transition-state theory on r2SCAN+rVV10 predicts that the reaction HfCl4 → HfCl4* (between the inhibitors) at a full inhibitor layer of ethanol (bound by EtOH → C2H5O* + ½ H2; 5.7 per nm²) on bare Ru(0001) surface (A = 1.57 nm², P = 10 Pa) (remark: not checked against measurements; from a constrained structure, not a true saddle; the inhibitors move aside, over an unknown barrier; the top may be a constrained point on the way into the layer; with estimated vibrations) has a log10 of the net rate per site in s⁻¹ at 150 °C, for this reaction in the absence of competing ones of -0.1, a log10 of the net rate per site in s⁻¹ at 250 °C, for this reaction in the absence of competing ones of -0.2 and a log10 of the net rate per site in s⁻¹ at 350 °C, for this reaction in the absence of competing ones of -0.2.
DFT-r2SCAN gives F trapped at a vacancy of Au in AuAl2 in Fm-3m (F next to 2 Al) (remark: not checked against measurements) an interstitial F–vacancy binding energy without zero-point correction (positive = attractive) of 1.90 eV and an Eb of interstitial F to the vacancy (with ZPE, Eb > 0 for attraction) of 1.91 eV.
optB88-vdW//rev-vdW-DF2 predicts that scission of surface-bound SiH3SiH2SiH2 into surface-bound SiH3SiH2 and SiH2 on the Ni/Si termination of NiSi(111) (remark: not checked against measurements) has a reaction energy at infinite separation of the adsorbed species of -0.67 eV.
ωB97X-D3(BJ) gives oxygen atom transfer between MoCl4 and N2O to give MoOCl4 and N2 in the gas phase a new Mo–O bond length in the first product of 1.63 Å, a first-product Mayer bond order for the newly created Mo–O bond of 2.14 and a net atomic charge of Mo in the first product by Hirshfeld partitioning of 0.82 e.
r2SCAN+rVV10//rev-vdW-DF2 gives the reaction HCO(a) → CH(a) + O(a) on IrSi(011), Si termination, b < a < c axis convention (remark: not checked against measurements) a reaction energy at infinite separation of the adsorbed species of 1.06 eV.
LC-ωPBE-D3(BJ)/SMD//B3LYP-D4 with no outer waters gives the aqueous conversion of [Ta(H2PO4)2(OH)3(H2O)] (octahedral, singlet, ligand bound by 2 phosphoryl O, protonated at phosphoryl O ×4) to [Ta(H2PO4)2(OH)3] (octahedral, singlet, ligand bound by 3 phosphoryl O, protonated at phosphoryl O ×4) (balanced by liquid water; ligand, in any protonation state: phosphate) (remark: not checked against measurements) a ΔG°(25 °C) of 20.4 kJ mol⁻¹.
a mean-field microkinetic model on r2SCAN+rVV10//rev-vdW-DF2 (worse than guessing on published processes) predicts that thermal ALD of MoSi2 on Si-terminated tetragonal MoSi2(112) using MoBr4, SiHCl3 and H2 in sequence (doses: 10 Pa for 2 s then 100 Pa for 10 s then 100 Pa for 10 s, with 5 s purges) (remark: this model missed its lab check; growth from the precursor alone may be false; no growth of MoSi2; that may be false, as this functional puts deposition too far uphill; not yet steady) has a net Mo GPC at 300 °C of 0.013 atoms/nm² and a net Si GPC at 300 °C of 0.0076 atoms/nm².
r2SCAN+rVV10 gives a freestanding rutile-type SnO2 (P42/mnm) nanosheet with (100) faces and a thickness of 6 cation layers ((2×1) cell, 2 HCl(ads)/30 Å² on each side) (remark: the same calculation in HSE06 missed its lab check; sensitive to the arrangement of H; the k-mesh can miss a band edge) a depth of the bulk valence band maximum below the average of the two surface vacuum levels of 8.34 eV.
transition-state theory with Eckart tunneling on PW6B95-D3(BJ)//ωB97X-D3(BJ) gives gas-phase ligand exchange between RhCl3 and BH3 to form RhHCl2 and BH2Cl (remark: not checked against measurements; in ωB97M-V at 300 °C it's limited by collisions, so only an upper bound; a ground state's spin is unsure; part of the path wasn't followed, so the barrier may be higher; needs a change of spin, so may be far slower; overstated, as the saddle lies below the reactants) a log10 of the HPL rate coefficient (cm³ molecule⁻¹ s⁻¹) on the singlet PES at 100 °C of -9.2, a log10 of the HPL rate coefficient (cm³ molecule⁻¹ s⁻¹) on the singlet PES at 200 °C of -9.2, a log10 of the HPL rate coefficient (cm³ molecule⁻¹ s⁻¹) on the singlet PES at 300 °C of -9.1 and a log10 of the HPL rate coefficient (cm³ molecule⁻¹ s⁻¹) on the singlet PES at 400 °C of -9.1.
B2GP-PLYP-D3(BJ)//ωB97X-D3(BJ) gives the gas-phase dissociative electron attachment e⁻ + HMe-amd → Me-amd + H⁻ (parent molecule: N,N'-dimethylacetamidine) (remark: not checked against measurements) a 0 K thermochemical limit for the reaction of 3.55 eV.
r2SCAN with HSE06 band edges predicts that a Ge-for-Nb substitution in B-Nb2O5 in C2/c, #15 (remark: this method missed its lab check) has a highest stable charge q of 1 e and a lowest stable net charge of -1 e.
HSE06 ΔSCF on r2SCAN geometries gives an O atom (neighbours Ga at 1.96 Å (which has 5 O), Zn at 2.09 Å (6 O), In at 2.19 Å (6 O), In at 2.23 Å (6 O)) in a-InGaZnO4 obtained at a quenching rate of 270 K ps⁻¹ (quenched sample no. 7, free of defects) (remark: not checked against measurements; a learned potential made the glass) an oxygen 1s core-level binding energy minus its mean value in the film without defects of -0.46 eV.
a collision-limit estimate on PBE0-D3(BJ) predicts that the gas-phase reaction Hf(GeH3)(NMe2)3 → Hf(NMe2)3 + GeH3 (remark: not checked against measurements) has an upper-bound log10 k(p→∞) at 200 °C, with k in s⁻¹ of -14.0, an upper-bound log10 k(p→∞) at 300 °C, with k in s⁻¹ of -8.4 and an upper-bound log10 k(p→∞) at 400 °C, with k in s⁻¹ of -4.4.
harmonic transition-state theory on r2SCAN+rVV10//rev-vdW-DF2 predicts that the reaction CH3CHC* → CH2CHC* + H* on Si-terminated C49-TiSi2(021) (axes a < c < b) (remark: the same calculation in rev-vdW-DF2 missed its lab check on barriers) has a decadic logarithm of the forward rate coefficient in s⁻¹ at 200 °C of 4.3, a decadic logarithm of the forward rate coefficient in s⁻¹ at 300 °C of 5.8, a decadic logarithm of the forward rate coefficient in s⁻¹ at 400 °C of 6.9 and a lg(k_rev/s⁻¹) at 300 °C, site-normalised, unit coverages of 3.6.
DFT (LDA) gives the polar Pca2₁ phase of HfO2 with 6.25 cat.% La and 6.25 cat.% Nb (zero stress, single Hf28La2Nb2O64 SQS cell, homogeneous polarization switching with polar and spacer layers interchanged) (remark: not checked against measurements; the band's highest image may be no saddle; another path to the same state is lower) a polarisation switching barrier of 113.1 meV per formula unit.
r2SCAN-D4//ωB97X-D3(BJ) predicts that the gas-phase ion-pair formation e⁻ + SnCl3(NEtMe) → SnCl2(NEtMe)⁺ + Cl⁻ + e⁻ (remark: not checked against measurements) has a 0 K thermochemical limit for the reaction of 7.57 eV.
PBEsol on r2SCAN geometries predicts that an Na atom dissolved interstitially in amorphous TiSi2O6 (+1 charge state, Fermi level at the middle of the gap, averaged over supercells using the most stable site in each) (remark: not checked against measurements; a learned potential made the glass) has an E_sol (ref. bulk Na) of -2.79 eV and an E_sol vs. isolated Na atom of -3.94 eV.
DFT (LDA) gives a 0°-aligned WS2/WS2 bilayer with both layers on AbA sites (under +1% biaxial strain, stacking listed bottom to top, anions in uppercase) (remark: not checked against measurements) an energy relative to AbA BcB stacking of 66.30 meV per unit cell and a vdW gap d_vdW (atomic plane to atomic plane) of 3.674 Å.
rev-vdW-DF2 gives NO adsorbed on Rh(211) (remark: this method missed its lab check) an adsorbate binding energy (negative = attractive) of -2.89 eV and a ΔEf (vs. NH3(g), H2O(g), H2(g)) of 1.32 eV.
LDA on r2SCAN+rVV10 geometries gives a freestanding ZrO2 membrane with (112) faces and 8 cation layers, derived from the tetragonal P42/nmc polymorph (hkl in the 3.6 × 3.6 × 5.2 Å cell setting, 3 HF/37 Å² adsorbed on each face) (remark: not checked against measurements; it may have no barrier to the lower form; sensitive to the arrangement of H; only metastable) an absolute vacuum-level difference between the two surfaces of 0.01 eV.
r2SCAN-D4//ωB97X-D3(BJ) predicts that the homogeneous gas-phase silylation step WOCl4 + SiHCl3 → WO(SiCl3)Cl3 + HCl (remark: not checked against measurements) has an enthalpy of reaction at 298 K of 82.5 kJ mol⁻¹.
DFT-r2SCAN gives a Zn atom (bonded to 5 O; 3.25 Å from the defect) at interstitial H (charge +1; as a hydroxyl; nearest metals Zn at 2.4 Å, Zn at 2.4 Å, Zn at 2.6 Å, Zn at 2.8 Å and Zn at 2.8 Å) in amorphous GaZnO_x (Ga/Zn = 1/5) (remark: such values missed their lab check; a learned potential made the glass; includes a lasting rearrangement of the glass) a nuclear quadrupole coupling constant C_Q of ⁶⁷Zn of -17.2 MHz and a quadrupolar asymmetry parameter ηQ of 0.80.
r2SCAN-D4//ωB97X-D3(BJ) predicts that gaseous YOCl (name: chlorooxoyttrium) (remark: not checked against measurements) has a vertical ionization energy of 9.07 eV, an IE_ad of 8.75 eV, an EA_vert of 1.27 eV, an adiabatic EA of 1.37 eV and a vertical detachment energy of the anion of 1.41 eV.
detailed balance with unit sticking on rev-vdW-DF2 predicts that AlHI2/γ-TiAl(110) (Al-terminated) (remark: this method missed its lab check on binding energies) has a log10 of the desorption rate constant in s⁻¹ at 200 °C of -5.9, a log10 of the desorption rate constant in s⁻¹ at 300 °C of -1.9 and a log10 of the desorption rate constant in s⁻¹ at 400 °C of 0.9.
RPA+rSE@PBEsol//r2SCAN+rVV10 gives SiMe3(NMe2) adsorbed on fluorinated α-Al2O3(0001), with 15.3 bridging F per nm² (coverage 0.73 per nm², intact) (remark: not checked against measurements) an electronic adsorption energy ΔE_ads, exothermic negative of -0.41 eV.
rev-vdW-DF2 predicts that the overall ALD reaction MoO2Br2(g) + 3 CH3OH(g) → Mo(s) + 3 HCHO(g) + 2 HBr(g) + 2 H2O(g) (remark: this method missed its lab check, putting depositions too far uphill) has an electronic energy change of the reaction, ΔE of 4.12 eV, a reaction Gibbs energy at 200 °C with all gaseous species at partial pressures of 1 bar of 1.74 eV, a reaction Gibbs energy at 300 °C with all gaseous species at partial pressures of 1 bar of 1.34 eV and a reaction Gibbs energy at 400 °C with all gaseous species at partial pressures of 1 bar of 0.94 eV.
transition-state theory on ωB97M-V//r2SCAN+rVV10 gives the reaction O-H* + Ru(EtCp)(NC4H4) → O-Ru(EtCp)* + pyrrole (Ru(EtCp)(NC4H4) = (ethylcyclopentadienyl)(pyrrolyl)ruthenium) on amorphous HfO2 with 6.7 OH per nm² (1.19 nm² cell, gas at 10 Pa) (remark: not checked against measurements; one patch of a glass that a learned potential made) a kB T² d ln k_des/dT for the gaseous product at 250 °C of 0.51 eV and a log10 k in s⁻¹ for the product desorption step at 250 °C of 12.4.
TASK on r2SCAN geometries predicts that Si3Ge (P-4m2) with As on 3.12% of the Ge sites (3.8×10²⁰ cm⁻³) (ordered alloy, periodic array of neutral dopants, at the undoped r2SCAN lattice, no spin-orbit coupling) (remark: the same calculation in HSE06 missed its lab check) has a computed band-gap change ΔEg for jellium electron doping of the pure host to the same carrier concentration of -0.014 eV.
r2SCAN+rVV10//rev-vdW-DF2 predicts that Al(CH3)3 on Al-terminated theta-phase CuAl2(001) with a preadsorbed chlorine density of 8.2 × 10¹⁴ atoms/cm² (surface cell area 1.46 nm²) (remark: the same calculation in rev-vdW-DF2 missed its lab check on clean surfaces; the surface itself rearranges; it binds differently on the clean surface) has a change in E_ads with respect to the pristine surface (positive = less strongly bound) of 0.44 eV.
r2SCAN+rVV10 gives atomic silver at the coherent boundary between (111)-oriented Cu and two-layer h-BN (solute coverage 1 atom per 0.66 nm², 1:1 coincidence cell, 0° rotation, BN strained 0.7% and 0.7%) (remark: not checked against measurements; an idealized interface, with no sites tried inside the BN; includes a transfer of charge that parted faces wouldn't have) a surface segregation energy, substitutional solute in bulk Cu to the BN fracture surface, negative if bound of 2.29 eV.
DFT (LDA) predicts that polar orthorhombic (Pca21) HfO2 with Yb on 12.5% of the cation sites and compensating vacancies on 3.12% of the O sites (stress-free, one quasi-random Hf28Yb4O62 cell, single domain, axis 1 the long one and 3 along the polarization as counted from fluorite) (remark: not checked against measurements) has a second-order elastic constant C44 of 76 GPa, a second-order elastic constant C55 of 67 GPa and a second-order elastic constant C66 of 106 GPa.
scalar-relativistic r2SCAN predicts that an isolated pair of neutral Al and Y atoms (lowest electronic state found, the interaction energy over the bare nuclei's repulsion) (remark: not checked against measurements) has a screening function φ(1.8 Å) of 0.00108, a screening function φ(2 Å) of 0.000432, a screening function φ(2.2 Å) of -1.56e-05 and a screening function φ(2.4 Å) of -0.000348.